r²SCAN+D3(BJ) gives a neutral Se antisite on the Sn site in Hf2SSe5Sn (#156) (36-atom supercell) a mean outward displacement of first-shell atoms from the defect site of -0.022 Å and a displacement d_max of the most displaced host atom of 0.024 Å.